Formula & Space group & System & Method & Remark & Result \\
\hline
cubic diamond (carbon) & - & copper at a substitutional site, net charge: -1, unpaired electrons: 2, free-carrier scattering omitted & PBEsol (partly with r2SCAN force constants) + T-matrix and Boltzmann transport & the same calculation in r2SCAN missed its lab check on dopants that give free carriers; leaves out scattering by the defect's spin or reorientation; rough, as its spin state depends on the k-points & lattice thermal conductivity at 300 K (1e17 defects/cm³) 2270 W/(m K); lattice thermal conductivity at 300 K (1e18 defects/cm³) 2030 W/(m K); lattice thermal conductivity at 300 K (1e19 defects/cm³) 1260 W/(m K); lattice thermal conductivity at 300 K (1e20 defects/cm³) 407 W/(m K) \\
ZnInGaO4 & R3m & interstitial Fe, ordered model, charge +3, 5 unpaired electrons, no free-carrier scattering, 1e20 defects/cm³, averaged over directions & HSE06 (partly with r2SCAN force constants) + T-matrix and Boltzmann transport & the same calculation in r2SCAN missed its lab check on dopants that give free carriers; the defect's scattering is probably a little low; leaves out scattering by the defect's spin or reorientation; the real, disordered material conducts heat much less well & lattice thermal conductivity at 300 K (free paths limited by boundaries to 20 nm) 4.26 W/(m K); lattice thermal conductivity at 300 K (free paths limited by boundaries to 100 nm) 6.50 W/(m K); lattice thermal conductivity at 300 K (free paths limited by boundaries to 1000 nm) 10.6 W/(m K) \\
magnesia (MgO) & - & boron substituting for oxygen, q = +3, B displaced from the lattice site on relaxation, similar to a vacancy–interstitial complex, without phonon–carrier scattering & HSE06 (partly with r2SCAN force constants) + T-matrix and Boltzmann transport & the same calculation in r2SCAN missed its lab check on dopants that give free carriers; the defect's scattering is probably a little low & lattice thermal conductivity at 300 K (1e17 defects/cm³) 54.8 W/(m K); lattice thermal conductivity at 300 K (1e18 defects/cm³) 54.5 W/(m K); lattice thermal conductivity at 300 K (1e19 defects/cm³) 51.2 W/(m K); lattice thermal conductivity at 300 K (1e20 defects/cm³) 35.3 W/(m K); lattice thermal conductivity at 300 K (1e21 defects/cm³) 14.7 W/(m K) \\
zinc-blende boron nitride & - & carbon substituting for boron, defect charge -1, C in a relaxed off-site position, scattering by free carriers excluded, 1e20 defects per cm³ & HSE06 (partly with r2SCAN force constants) + T-matrix and Boltzmann transport & the same calculation in r2SCAN missed its lab check on dopants that give free carriers & lattice thermal conductivity at 300 K (with only the defect's mass change) 902 W/(m K) \\
wurtzite GaN & P63mc & Hg on Ga's site, charge -1, no free-carrier scattering, 1e20 defects/cm³, averaged over directions & r2SCAN + T-matrix and Boltzmann transport & this method missed its lab check on dopants that give free carriers; the defect's scattering is probably a little low & lattice thermal conductivity at 300 K (with only the defect's force-constant change) 134 W/(m K) \\
4H-SiC & P63mc & F on C's site, 4H polytype, hexagonal (h) C site, charge +1, F relaxed off the site, no free-carrier scattering, averaged over directions & PBEsol (partly with r2SCAN force constants) + T-matrix and Boltzmann transport & the same calculation in r2SCAN missed its lab check on dopants that give free carriers; the defect's scattering is probably a little low; rough, as it's largely extrapolated to long waves; from a small supercell, whose images affect the defect strongly; rough, as an atom is too loosely held to be harmonic & lattice thermal conductivity at 300 K (1e21 defects/cm³) 48.8 W/(m K) \\
indium(III) phosphide (InP) & - & selenium substituting for phosphorus, defect charge +1, carrier-phonon scattering not included & PBEsol (partly with r2SCAN force constants) + T-matrix and Boltzmann transport & the same calculation in r2SCAN missed its lab check on dopants that give free carriers; the defect's scattering is probably a little low & lattice thermal conductivity at 300 K (1e17 defects/cm³) 51.0 W/(m K); lattice thermal conductivity at 300 K (1e18 defects/cm³) 50.2 W/(m K); lattice thermal conductivity at 300 K (1e19 defects/cm³) 44.6 W/(m K); lattice thermal conductivity at 300 K (1e20 defects/cm³) 28.9 W/(m K); lattice thermal conductivity at 300 K (1e21 defects/cm³) 14.1 W/(m K) \\
zinc(II) oxide (ZnO) & - & magnesium substituting for zinc, isotropic average, with 1e20 neutral defects per cm³ & HSE06 (partly with r2SCAN force constants) + T-matrix and Boltzmann transport & the same calculation in r2SCAN missed its lab check & lattice thermal conductivity at 300 K (with only the defect's mass change) 49.8 W/(m K); lattice thermal conductivity at 300 K (with only the defect's force-constant change) 53.4 W/(m K) \\
gallium(III) phosphide (GaP) & - & sodium substituting for gallium, defects of charge -2 at 1 × 10²⁰ cm⁻³, no scattering by free electrons or holes & PBEsol (partly with r2SCAN force constants) + T-matrix and Boltzmann transport & the same calculation in r2SCAN missed its lab check on dopants that give free carriers; the defect's scattering is probably a little low & lattice thermal conductivity at 300 K (with only the defect's force-constant change) 29.7 W/(m K) \\
tetragonal rutile stannic oxide & - & silicon substituting for tin, neutral, defect concentration 1 × 10²⁰ cm⁻³ & PBEsol (partly with r2SCAN force constants) + T-matrix and Boltzmann transport & the same calculation in r2SCAN missed its lab check & lattice thermal conductivity at 300 K (perpendicular to c) 27.7 W/(m K); lattice thermal conductivity at 300 K (along c) 38.8 W/(m K) \\
c-indium sesquioxide & - & silicon substituting for indium, 1 × 10²⁰ cm⁻³ defects in the +1 charge state on S6 indium sites, excluding phonon scattering by free carriers & r2SCAN + T-matrix and Boltzmann transport & this method missed its lab check on dopants that give free carriers & lattice thermal conductivity at 300 K (with only the defect's mass change) 12.9 W/(m K) \\
aluminum arsenide (AlAs) & - & beryllium substituting for aluminum, defects of charge -1 at 1 × 10²⁰ cm⁻³, no scattering by free electrons or holes & HSE06 (partly with r2SCAN force constants) + T-matrix and Boltzmann transport & the same calculation in r2SCAN missed its lab check on dopants that give free carriers; the defect's scattering is probably a little low & lattice thermal conductivity at 300 K (with only the defect's force-constant change) 86.4 W/(m K) \\
β-Ga2O3 & C2/m & Y on Ga's site, octahedral Ga site, neutral, 1e20 defects/cm³, averaged over directions & PBEsol (partly with r2SCAN force constants) + T-matrix and Boltzmann transport & the same calculation in r2SCAN missed its lab check & lattice thermal conductivity at 300 K (with only the defect's mass change) 16.8 W/(m K); lattice thermal conductivity at 300 K (with only the defect's force-constant change) 14.2 W/(m K) \\
α-aluminium oxide & R-3c & phosphorus substituting for aluminum, q = +2, defect density 1×10²⁰ cm⁻³, without phonon-carrier scattering, orientational average & PBEsol (partly with r2SCAN force constants) + T-matrix and Boltzmann transport & the same calculation in r2SCAN missed its lab check on dopants that give free carriers & lattice thermal conductivity at 300 K (with only the defect's mass change) 36.4 W/(m K) \\
zinc-blende boron phosphide & F-43m & tungsten substituting for boron, 1 × 10^20 defects per cm^3, each with charge +1 and 2 unpaired electrons, no phonon scattering by free carriers & r2SCAN + T-matrix and Boltzmann transport & this method missed its lab check on dopants that give free carriers; leaves out scattering by the defect's spin or reorientation & lattice thermal conductivity at 300 K (with only the defect's mass change) 123 W/(m K); lattice thermal conductivity at 300 K (with only the defect's force-constant change) 187 W/(m K) \\
aluminum nitride (AlN) & - & iridium substituting for aluminum, q = +2, defect density 1×10²⁰ cm⁻³, without phonon-carrier scattering, orientational average & PBEsol (partly with r2SCAN force constants) + T-matrix and Boltzmann transport & the same calculation in r2SCAN missed its lab check on dopants that give free carriers; the defect's scattering is probably a little low; from a small supercell, whose images affect the defect strongly & lattice thermal conductivity at 300 K (with only the defect's force-constant change) 174 W/(m K) \\